Relaxed structures from a DFT study of these cases:
- a Si vacancy with added H near the interface of pseudomorphic Si0.75Ge0.25 on Si(001)
- a Si vacancy near the interface of pseudomorphic Si0.75Ge0.25 on Si(001)

They can include metastable forms and reference structures, such as a clean host or a free molecule. Learned potentials proposed many of the starting structures, and made any amorphous part.

A periodic cell (Ge30HSi209, charge -1, net moment 2 μB), relaxed in HSE06:
240
Lattice="12.174 0 0 0 12.174 0 0 0 32.9198" pbc="T T T"
Si 7.916 0.597 0.682
Si 11.567 1.853 0.688
Si 3.039 3.029 0.705
Si 6.68 4.286 0.684
Ge 10.344 5.473 0.709
Si 1.831 6.682 0.703
Si 5.469 7.924 0.702
Ge 9.121 9.133 0.71
Ge 0.632 10.305 0.686
Si 4.272 11.563 0.711
Ge 0.015 0.024 2.086
Si 3.66 1.214 2.077
Ge 7.311 2.443 2.08
Si 10.971 3.631 2.103
Si 2.407 4.848 2.057
Si 6.107 6.109 2.051
Si 9.753 7.308 2.119
Si 1.232 8.476 2.107
Si 4.857 9.737 2.085
Si 8.471 10.979 2.086
Ge 4.248 5.499 3.437
Si 7.911 6.712 3.436
Si 1.866 0.613 3.468
Si 5.469 1.798 3.461
Si 9.164 3.031 3.477
Si 0.603 4.278 3.459
Si 11.582 7.895 3.477
Si 3.04 9.138 3.466
Si 6.669 10.355 3.461
Ge 10.305 11.571 3.499
Si 6.088 0.006 4.841
Si 3.61 7.323 4.843
Si 7.295 8.519 4.79
Si 10.975 9.711 4.831
Si 2.468 10.978 4.826
Si 9.719 1.248 4.899
Ge 1.208 2.438 4.873
Ge 4.868 3.628 4.88
Ge 8.533 4.882 4.856
Si 0.005 6.08 4.859
Si 7.884 0.648 6.228
Si 1.822 6.688 6.229
Ge 5.479 7.89 6.21
Ge 9.134 9.084 6.207
Ge 0.62 10.375 6.228
Si 4.261 11.624 6.205
Si 11.531 1.832 6.278
Si 3.028 3.056 6.292
Si 6.706 4.258 6.269
Si 10.383 5.47 6.257
Si 3.655 1.232 7.627
Si 7.301 2.446 7.628
Si 10.956 3.658 7.648
Si 2.427 4.886 7.631
Si 6.079 6.058 7.632
Si 9.72 7.252 7.627
Si 1.208 8.504 7.589
Ge 4.881 9.795 7.607
Ge 8.539 10.983 7.621
Si 12.172 0.037 7.652
Si 1.831 0.642 8.998
Si 5.474 1.865 8.99
Si 9.121 3.041 9.007
Si 0.611 4.277 9.009
Si 4.26 5.453 8.997
Si 7.901 6.655 8.984
Ge 11.553 7.925 9.012
Ge 3.004 9.153 9.011
Si 6.71 10.366 9.013
Si 10.375 11.586 9.035
Ge 6.114 0.04 10.391
Si 9.729 1.225 10.379
Si 1.252 2.467 10.368
Si 4.865 3.657 10.393
Si 8.481 4.854 10.367
Si 0.024 6.086 10.397
Ge 3.658 7.277 10.422
Ge 7.313 8.512 10.39
Si 10.95 9.773 10.424
Si 2.371 10.999 10.383
Ge 10.314 5.524 11.749
Si 7.949 0.647 11.803
Ge 11.588 1.813 11.757
Si 3.042 3.072 11.769
Si 6.682 4.272 11.769
Si 1.805 6.686 11.807
Si 5.497 7.883 11.813
Si 9.134 9.174 11.793
Si 0.605 10.354 11.782
Ge 4.214 11.59 11.776
Si 7.323 2.475 13.147
Si 1.233 8.536 13.141
Si 3.605 1.259 13.158
Ge 10.954 3.675 13.193
Si 2.445 4.88 13.165
Si 6.091 6.074 13.183
Si 9.694 7.354 13.159
Ge 4.871 9.722 13.202
Si 8.523 10.988 13.164
Si 0.007 12.149 13.172
Si 1.825 0.587 14.529
Ge 5.471 1.847 14.539
Si 0.645 4.28 14.539
Ge 11.549 7.962 14.534
Si 10.348 11.574 14.524
Si 9.091 3.106 14.564
Si 4.252 5.5 14.552
Si 7.904 6.719 14.551
Si 3.01 9.113 14.576
Si 6.727 10.371 14.563
Ge 9.713 1.24 15.919
Ge 1.228 2.435 15.927
Si 4.874 3.701 15.937
Si 8.535 4.927 15.95
Si 3.63 7.306 15.949
Si 7.31 8.542 15.921
Si 10.932 9.798 15.935
Si 2.416 10.953 15.915
Si 6.074 12.164 15.934
Ge 0.016 6.087 15.958
Si 7.87 0.611 17.31
Si 11.55 1.857 17.323
Si 3.075 3.075 17.312
Si 6.704 4.3 17.291
Si 5.478 7.929 17.279
Si 9.13 9.134 17.298
Si 0.594 10.363 17.292
Si 4.24 11.558 17.281
Si 10.331 5.558 17.365
Si 1.817 6.762 17.37
Si 12.156 0.015 18.648
Si 3.655 1.221 18.647
Si 7.298 2.458 18.648
Si 8.505 10.962 18.646
Si 10.947 3.689 18.666
Si 2.443 4.895 18.67
Si 6.12 6.122 18.659
Si 9.891 7.445 18.738
Si 1.042 8.55 18.719
Si 4.832 9.732 18.654
Si 1.828 0.586 20.003
Si 5.48 1.827 20.01
Si 9.128 3.049 20.016
Si 0.63 4.221 20.02
Si 4.284 5.49 20.014
Si 7.991 6.744 19.981
Si 2.968 9.111 19.983
Si 6.679 10.338 20.003
Si 10.341 11.545 20.007
H 11.841 7.123 20.605
Si 10.987 9.623 21.183
Si 9.737 1.208 21.356
Si 1.228 2.399 21.369
Si 4.875 3.654 21.369
Si 8.528 4.891 21.354
Si 3.643 7.309 21.36
Si 7.313 8.519 21.365
Si 2.431 10.934 21.364
Si 6.087 12.167 21.363
Si 0.046 5.969 21.459
Si 0.561 10.298 22.649
Si 7.92 0.592 22.72
Si 11.565 1.799 22.722
Si 3.05 3.032 22.727
Si 6.708 4.261 22.718
Si 5.479 7.911 22.713
Si 9.19 9.122 22.654
Si 4.258 11.555 22.717
Si 10.344 5.437 22.755
Si 1.86 6.668 22.761
Si 3.656 1.203 24.082
Si 7.311 2.424 24.076
Si 10.955 3.614 24.102
Si 2.456 4.846 24.108
Si 6.088 6.084 24.078
Si 9.747 7.304 24.062
Si 1.211 8.519 24.063
Si 4.874 9.732 24.078
Si 8.544 10.924 24.055
Si -0.001 12.127 24.053
Si 1.818 0.589 25.425
Si 5.485 1.814 25.437
Si 0.612 4.245 25.449
Si 7.923 6.692 25.429
Si 11.568 7.901 25.434
Si 3.039 9.127 25.428
Si 6.71 10.334 25.426
Si 10.352 11.548 25.431
Si 9.129 3.017 25.454
Si 4.279 5.463 25.455
Si 9.742 1.193 26.808
Si 1.22 2.416 26.8
Si 4.882 3.635 26.808
Si 8.523 4.86 26.795
Si 0.001 6.078 26.8
Si 3.651 7.3 26.792
Si 7.31 8.512 26.795
Si 10.96 9.726 26.798
Si 2.438 10.949 26.795
Si 6.095 12.158 26.793
Si 7.912 0.593 28.164
Si 11.569 1.816 28.165
Si 3.049 3.032 28.159
Si 6.702 4.249 28.166
Si 10.347 5.465 28.159
Si 1.83 6.69 28.157
Si 5.48 7.904 28.151
Si 9.133 9.123 28.16
Si 0.613 10.34 28.157
Si 4.264 11.558 28.156
Si 3.658 1.211 29.524
Si 7.306 2.421 29.527
Si 10.959 3.644 29.528
Si 2.439 4.864 29.516
Si 6.08 6.078 29.517
Si 9.735 7.292 29.517
Si 1.224 8.517 29.52
Si 4.875 9.728 29.512
Si 8.523 10.947 29.527
Si 0.009 12.164 29.521
Si 1.832 0.602 30.886
Si 5.478 1.821 30.894
Si 9.129 3.032 30.887
Si 0.618 4.259 30.882
Si 4.257 5.474 30.889
Si 7.902 6.691 30.875
Si 11.565 7.902 30.869
Si 3.056 9.12 30.88
Si 6.692 10.342 30.882
Si 10.354 11.566 30.879
Si 1.223 2.432 32.247
Si 8.495 4.861 32.23
Si 0.022 6.092 32.238
Si 7.275 8.509 32.237
Si 10.955 9.729 32.214
Si 2.478 10.955 32.234
Si 9.746 1.212 32.255
Si 4.858 3.649 32.257
Si 3.651 7.299 32.259
Si 6.089 12.166 32.253

A periodic cell (Ge30HSi209, charge -1), relaxed in HSE06:
240
Lattice="12.174 0 0 0 12.174 0 0 0 32.9198" pbc="T T T"
Si 7.907 0.591 0.679
Si 11.557 1.848 0.687
Si 3.03 3.024 0.702
Si 6.67 4.28 0.679
Ge 10.334 5.467 0.705
Si 1.821 6.676 0.699
Si 5.457 7.916 0.695
Ge 9.11 9.126 0.706
Ge 0.621 10.299 0.684
Si 4.262 11.557 0.708
Si 6.103 6.105 2.047
Ge 0.012 0.021 2.085
Si 3.657 1.211 2.075
Ge 7.307 2.439 2.077
Si 10.966 3.629 2.101
Si 2.403 4.846 2.055
Si 9.749 7.305 2.116
Si 1.229 8.473 2.105
Si 4.853 9.732 2.081
Si 8.467 10.975 2.083
Ge 4.246 5.498 3.436
Si 7.908 6.711 3.433
Si 1.865 0.611 3.467
Si 5.467 1.796 3.459
Si 9.162 3.029 3.476
Si 0.601 4.277 3.458
Si 11.58 7.894 3.475
Si 3.038 9.137 3.465
Si 6.666 10.353 3.458
Ge 10.303 11.569 3.497
Si 6.091 0.006 4.84
Si 3.615 7.326 4.843
Si 7.298 8.52 4.789
Si 10.978 9.711 4.831
Si 2.472 10.979 4.827
Si 9.723 1.248 4.898
Ge 1.213 2.439 4.872
Ge 4.872 3.629 4.879
Ge 8.536 4.883 4.854
Si 0.01 6.081 4.859
Si 7.889 0.65 6.228
Si 1.828 6.692 6.23
Ge 5.485 7.896 6.212
Ge 9.138 9.086 6.207
Ge 0.625 10.376 6.23
Si 4.266 11.627 6.207
Si 11.538 1.833 6.278
Si 3.033 3.059 6.293
Si 6.711 4.261 6.268
Si 10.388 5.472 6.255
Si 3.665 1.238 7.629
Si 7.311 2.452 7.628
Si 10.966 3.662 7.645
Si 2.44 4.892 7.633
Si 6.089 6.064 7.633
Si 9.731 7.257 7.626
Si 1.221 8.509 7.593
Ge 4.894 9.803 7.614
Ge 8.549 10.988 7.622
Si 0.01 0.04 7.655
Si 1.846 0.645 9.004
Si 5.485 1.875 8.992
Si 9.134 3.046 9.004
Si 0.622 4.285 9.007
Si 4.274 5.462 9.002
Si 7.913 6.663 8.984
Ge 11.564 7.931 9.013
Ge 3.019 9.158 9.018
Si 6.724 10.379 9.022
Si 10.385 11.591 9.037
Ge 6.136 0.061 10.402
Si 9.741 1.232 10.379
Si 1.267 2.477 10.364
Si 4.885 3.667 10.398
Si 8.501 4.861 10.364
Si 0.04 6.093 10.398
Ge 3.679 7.284 10.431
Ge 7.332 8.521 10.391
Si 10.968 9.781 10.426
Si 2.397 11.005 10.394
Ge 11.602 1.824 11.75
Si 7.969 0.675 11.82
Si 3.056 3.082 11.765
Si 6.711 4.28 11.773
Ge 10.331 5.536 11.751
Si 1.822 6.693 11.81
Si 5.525 7.889 11.822
Si 9.152 9.185 11.797
Si 0.624 10.362 11.785
Ge 4.245 11.597 11.791
Si 1.256 8.545 13.143
Si 3.624 1.276 13.157
Si 7.359 2.51 13.18
Ge 10.969 3.684 13.19
Si 2.464 4.886 13.166
Si 6.134 6.081 13.189
Si 9.718 7.367 13.165
Ge 4.916 9.728 13.219
Si 8.541 11.004 13.163
Si 0.028 12.166 13.164
Si 1.844 0.599 14.523
Ge 5.489 1.863 14.541
Si 0.658 4.278 14.534
Si 4.291 5.495 14.534
Ge 11.572 7.975 14.54
Si 10.362 11.608 14.508
Si 9.129 3.164 14.612
Si 7.942 6.734 14.575
Si 3.043 9.12 14.571
Si 6.776 10.374 14.597
Si 6.08 0.002 15.932
Ge 9.727 1.263 15.923
Ge 1.244 2.439 15.931
Si 4.909 3.717 15.946
Ge 0.051 6.088 15.949
Si 3.703 7.305 15.914
Si 10.955 9.84 15.911
Si 2.432 10.963 15.902
Si 8.612 5.005 16.033
Si 7.381 8.545 15.973
Si 7.862 0.651 17.297
Si 11.562 1.865 17.333
Si 3.098 3.076 17.31
Si 6.741 4.337 17.305
Si 1.898 6.746 17.299
Si 5.516 7.937 17.284
Si 9.212 9.193 17.348
Si 0.615 10.353 17.267
Si 4.245 11.555 17.277
Si 10.429 5.694 17.486
Si 3.648 1.213 18.643
Si 0.901 8.421 18.599
Si 4.766 9.705 18.648
Si 8.451 11.004 18.634
Si 12.136 12.163 18.643
Si 7.3 2.482 18.652
Si 10.97 3.717 18.673
Si 2.486 4.905 18.657
Si 6.205 6.163 18.682
Si 10.186 7.726 18.953
Si 2.842 9.043 19.924
Si 1.808 0.568 19.99
Si 5.473 1.827 20.003
Si 9.137 3.065 20.014
Si 0.663 4.221 20.017
Si 4.33 5.501 20.01
Si 8.11 6.82 20.001
Si 6.625 10.325 19.993
Si 10.288 11.542 19.996
H 11.912 7.13 20.656
Si 10.742 9.501 21.088
Si 8.527 4.909 21.348
Si 3.597 7.295 21.34
Si 2.361 10.876 21.317
Si 9.71 1.207 21.353
Si 1.22 2.382 21.363
Si 4.869 3.65 21.365
Si 7.25 8.517 21.38
Si 6.044 12.154 21.352
Si 0.052 5.935 21.484
Si 0.454 10.184 22.532
Si 7.881 0.587 22.711
Si 11.545 1.781 22.711
Si 3.041 3.012 22.719
Si 6.7 4.262 22.708
Si 5.418 7.899 22.705
Si 9.08 9.132 22.708
Si 4.197 11.518 22.686
Si 10.33 5.426 22.762
Si 1.857 6.629 22.778
Si 1.168 8.492 24.036
Si 12.118 12.051 23.981
Si 3.623 1.17 24.061
Si 7.285 2.419 24.067
Si 10.938 3.594 24.102
Si 2.445 4.809 24.118
Si 6.057 6.075 24.067
Si 9.711 7.295 24.065
Si 4.832 9.721 24.069
Si 8.488 10.942 24.083
Si 1.768 0.54 25.376
Si 5.454 1.794 25.421
Si 9.105 3.003 25.449
Si 0.591 4.222 25.449
Si 7.89 6.678 25.426
Si 11.539 7.886 25.428
Si 2.995 9.115 25.409
Si 6.66 10.327 25.432
Si 10.325 11.536 25.425
Si 4.261 5.443 25.456
Si 9.723 1.182 26.803
Si 1.19 2.374 26.773
Si 4.86 3.613 26.801
Si 8.497 4.845 26.79
Si 12.151 6.062 26.794
Si 3.621 7.288 26.776
Si 7.282 8.501 26.79
Si 10.935 9.713 26.791
Si 2.406 10.934 26.782
Si 6.063 12.152 26.795
Si 3.019 3.004 28.14
Si 1.806 6.677 28.15
Si 5.451 7.893 28.14
Si 4.232 11.548 28.15
Si 7.891 0.58 28.158
Si 11.549 1.801 28.161
Si 6.68 4.23 28.161
Si 10.323 5.453 28.153
Si 9.109 9.111 28.154
Si 0.588 10.328 28.151
Si 3.636 1.199 29.521
Si 7.291 2.408 29.524
Si 10.943 3.634 29.522
Si 2.418 4.844 29.5
Si 6.058 6.066 29.506
Si 9.716 7.282 29.51
Si 1.205 8.506 29.513
Si 4.854 9.719 29.504
Si 8.505 10.937 29.523
Si 12.164 12.153 29.519
Si 1.814 0.593 30.885
Si 5.461 1.81 30.889
Si 9.115 3.022 30.883
Si 0.603 4.249 30.876
Si 4.237 5.459 30.877
Si 7.883 6.681 30.866
Si 11.548 7.893 30.863
Si 3.039 9.11 30.874
Si 6.673 10.333 30.875
Si 10.337 11.557 30.877
Si 1.211 2.426 32.244
Si 8.484 4.855 32.224
Si 0.011 6.086 32.233
Si 7.262 8.501 32.23
Si 10.943 9.721 32.211
Si 2.466 10.947 32.231
Si 6.077 12.158 32.248
Si 9.736 1.205 32.253
Si 4.847 3.641 32.251
Si 3.638 7.288 32.25

A periodic cell (Ge30HSi209, charge -2, net moment 1 μB), relaxed in HSE06:
240
Lattice="12.174 0 0 0 12.174 0 0 0 32.9198" pbc="T T T"
Si 7.912 0.596 0.679
Si 11.562 1.853 0.686
Si 3.035 3.029 0.703
Si 6.676 4.286 0.68
Ge 10.34 5.473 0.706
Si 1.827 6.681 0.701
Si 5.464 7.923 0.698
Ge 9.117 9.132 0.706
Ge 0.627 10.304 0.684
Si 4.268 11.562 0.708
Si 6.107 6.109 2.049
Ge 0.014 0.025 2.085
Si 3.66 1.215 2.076
Ge 7.311 2.444 2.078
Si 10.97 3.632 2.103
Si 2.407 4.849 2.056
Si 9.752 7.309 2.117
Si 1.232 8.476 2.106
Si 4.857 9.737 2.083
Si 8.47 10.979 2.084
Ge 4.249 5.5 3.438
Si 7.911 6.714 3.435
Si 1.867 0.613 3.468
Si 5.47 1.799 3.461
Si 9.165 3.032 3.477
Si 0.604 4.279 3.459
Si 11.583 7.896 3.477
Si 3.041 9.139 3.466
Si 6.669 10.356 3.461
Ge 10.306 11.572 3.499
Si 6.091 0.008 4.843
Si 3.615 7.326 4.845
Si 7.299 8.522 4.791
Si 10.979 9.713 4.833
Si 2.472 10.98 4.828
Si 9.722 1.25 4.9
Ge 1.214 2.439 4.874
Ge 4.873 3.63 4.882
Ge 8.537 4.884 4.857
Si 0.01 6.082 4.86
Si 7.889 0.65 6.231
Si 1.827 6.69 6.232
Ge 5.485 7.895 6.213
Ge 9.139 9.087 6.21
Ge 0.625 10.376 6.232
Si 4.266 11.626 6.209
Si 11.537 1.833 6.28
Si 3.034 3.058 6.295
Si 6.712 4.261 6.272
Si 10.389 5.472 6.259
Si 3.663 1.236 7.633
Si 7.309 2.45 7.633
Si 10.965 3.661 7.649
Si 2.436 4.889 7.636
Si 6.088 6.063 7.635
Si 9.73 7.256 7.63
Si 1.217 8.507 7.595
Ge 4.89 9.8 7.615
Ge 8.548 10.988 7.626
Si 0.006 0.04 7.657
Si 1.84 0.645 9.006
Si 5.483 1.869 8.997
Si 9.133 3.043 9.009
Si 0.62 4.28 9.014
Si 4.27 5.459 9.002
Si 7.912 6.66 8.988
Ge 11.562 7.928 9.018
Ge 3.013 9.155 9.02
Si 6.721 10.373 9.022
Si 10.384 11.59 9.042
Ge 6.13 0.049 10.403
Si 9.742 1.23 10.387
Si 1.261 2.471 10.375
Si 4.878 3.664 10.399
Si 8.499 4.857 10.369
Si 0.036 6.089 10.404
Ge 3.671 7.279 10.433
Ge 7.327 8.517 10.396
Si 10.963 9.777 10.432
Si 2.385 11.003 10.393
Si 7.967 0.656 11.819
Ge 11.599 1.819 11.771
Si 3.051 3.083 11.774
Si 6.703 4.274 11.77
Ge 10.328 5.53 11.759
Si 1.815 6.69 11.817
Si 5.515 7.886 11.822
Si 9.149 9.178 11.803
Si 0.618 10.357 11.792
Ge 4.231 11.594 11.787
Si 3.618 1.27 13.158
Si 7.346 2.489 13.164
Ge 10.969 3.685 13.21
Si 2.454 4.885 13.178
Si 6.12 6.073 13.184
Si 9.713 7.36 13.172
Si 1.246 8.54 13.153
Ge 4.892 9.725 13.213
Si 8.543 10.992 13.177
Si 0.021 12.152 13.184
Si 1.843 0.594 14.531
Ge 5.485 1.853 14.541
Si 4.28 5.499 14.541
Si 10.367 11.571 14.544
Si 9.11 3.13 14.594
Si 0.652 4.297 14.566
Si 7.926 6.722 14.565
Ge 11.565 7.967 14.555
Si 3.031 9.117 14.581
Si 6.751 10.369 14.579
Ge 9.727 1.246 15.927
Ge 1.237 2.436 15.935
Si 4.889 3.706 15.94
Si 3.665 7.298 15.932
Si 7.347 8.543 15.944
Si 2.424 10.96 15.915
Si 6.085 12.169 15.935
Si 8.576 4.959 15.996
Ge 0.041 6.107 15.998
Si 10.963 9.803 15.966
Si 7.875 0.622 17.31
Si 11.561 1.852 17.34
Si 3.086 3.079 17.316
Si 6.716 4.312 17.297
Si 5.497 7.935 17.275
Si 9.162 9.135 17.336
Si 0.648 10.32 17.314
Si 4.253 11.556 17.278
Si 10.355 5.634 17.445
Si 1.871 6.805 17.367
Si 3.656 1.216 18.645
Si 8.511 10.978 18.645
Si 12.162 12.159 18.645
Si 7.299 2.465 18.65
Si 10.949 3.699 18.669
Si 2.444 4.908 18.655
Si 6.111 6.125 18.666
Si 4.848 9.732 18.656
Si 0.982 8.483 18.762
Si 9.936 7.537 18.897
Si 2.96 9.095 19.917
Si 1.826 0.573 19.998
Si 5.478 1.825 20.008
Si 9.13 3.046 20.019
Si 0.636 4.222 20.014
Si 4.274 5.487 20.013
Si 7.969 6.753 19.985
Si 6.689 10.338 19.998
Si 10.346 11.512 20.014
H 11.873 7.132 20.58
Si 10.888 9.479 21.086
Si 9.732 1.188 21.345
Si 8.514 4.893 21.348
Si 3.624 7.319 21.338
Si 2.404 10.893 21.333
Si 1.223 2.391 21.359
Si 4.867 3.651 21.365
Si 0.037 5.969 21.447
Si 7.283 8.518 21.379
Si 6.071 12.159 21.358
Si 0.489 10.239 22.564
Si 7.905 0.588 22.715
Si 11.555 1.79 22.712
Si 3.041 3.024 22.72
Si 6.698 4.258 22.715
Si 10.332 5.443 22.743
Si 1.85 6.664 22.746
Si 5.446 7.91 22.708
Si 9.152 9.141 22.663
Si 4.225 11.539 22.697
Si 1.186 8.518 24.036
Si 12.155 12.083 24.004
Si 3.639 1.189 24.069
Si 7.298 2.419 24.069
Si 10.943 3.612 24.087
Si 2.446 4.842 24.096
Si 6.073 6.084 24.07
Si 9.724 7.31 24.052
Si 4.85 9.731 24.074
Si 8.512 10.926 24.065
Si 1.791 0.57 25.396
Si 5.468 1.806 25.427
Si 9.118 3.015 25.445
Si 0.6 4.241 25.436
Si 4.265 5.459 25.447
Si 7.909 6.689 25.423
Si 11.553 7.897 25.419
Si 3.011 9.124 25.413
Si 6.683 10.336 25.429
Si 10.34 11.544 25.416
Si 9.735 1.189 26.796
Si 1.206 2.403 26.779
Si 4.869 3.63 26.798
Si 8.51 4.857 26.788
Si 12.162 6.075 26.789
Si 3.634 7.299 26.779
Si 7.294 8.51 26.789
Si 10.947 9.723 26.786
Si 2.42 10.946 26.785
Si 6.075 12.158 26.794
Si 3.033 3.024 28.145
Si 1.817 6.686 28.148
Si 5.464 7.902 28.142
Si 0.599 10.337 28.149
Si 7.902 0.59 28.155
Si 11.559 1.813 28.156
Si 6.69 4.244 28.158
Si 10.336 5.463 28.151
Si 9.122 9.12 28.151
Si 4.244 11.557 28.152
Si 3.645 1.21 29.52
Si 7.298 2.418 29.52
Si 10.951 3.642 29.521
Si 2.429 4.859 29.505
Si 6.069 6.075 29.509
Si 9.726 7.291 29.509
Si 1.214 8.515 29.512
Si 4.864 9.727 29.505
Si 8.515 10.945 29.52
Si -0.001 12.163 29.515
Si 1.821 0.602 30.883
Si 5.469 1.819 30.888
Si 9.122 3.03 30.881
Si 0.611 4.257 30.876
Si 4.248 5.47 30.881
Si 7.894 6.689 30.868
Si 11.557 7.9 30.863
Si 3.047 9.117 30.875
Si 6.683 10.341 30.875
Si 10.346 11.566 30.874
Si 1.217 2.433 32.244
Si 8.49 4.861 32.225
Si 0.017 6.092 32.233
Si 7.269 8.508 32.231
Si 10.95 9.729 32.21
Si 2.473 10.954 32.23
Si 6.084 12.165 32.248
Si 9.742 1.212 32.251
Si 4.853 3.648 32.252
Si 3.646 7.297 32.254
